## C17H17ClN2O3 in P-1
r2SCAN+rVV10 results
energy above hull: 246 meV/atom
cohesive energy: 4.93 eV/atom
density: 1.48 g/cm³

## monoclinic Rb$_{2}$CaCeO$_{4}$ in P2/m, #10
r2SCAN shifted to the HSE06 gap results
refractive index at 589 nm (at 39° from c): 1.81
refractive index at 589 nm (along b): 1.90
refractive index at 589 nm (at 21° from a): 1.96

## NaUTiS4 in Imma
r²SCAN results
sizes of spin moments (with spin-orbit coupling, U): 1.90 μB
sizes of spin moments (with spin-orbit coupling, Ti): 0.71 μB
net spin moment (with spin-orbit coupling): 2.90 μB per formula unit

## C15H10N2OS in P-1
r2SCAN+rVV10 results
energy above hull: 295 meV/atom
cohesive energy: 5.29 eV/atom
density: 1.44 g/cm³

## rhombohedral Ag$_{8}$BiSe$_{6}$ in R$\bar{3}$, #148
r²SCAN results
mean Bader basin volume (Ag): 19.4 Å³
mean Bader basin volume (Bi): 23.1 Å³
mean Bader basin volume (Se): 28.5 Å³

## tetragonal Hf$_{2}$NbPt in P4/mmm, #123
r²SCAN results
absorption of a small sphere in water (400 to 700 nm): 17 μm²/μm³
absorption of a small sphere in water (700 to 1350 nm): 4.4 μm²/μm³

## tetragonal Rh$_{3}$PdZn$_{4}$ in I4/mmm, #139
r²SCAN results
resistivity times mean free path along worst axis: 14.1 ×10⁻¹⁶ Ω m²

## monoclinic Rb$_{2}$TbDyS$_{4}$ in P2/m, #10
r2SCAN+rVV10 results
nearest neighbours (Dy–S): 2.76 Å
nearest neighbours (Tb–S): 2.77 Å
nearest neighbours (Rb–S): 3.29 Å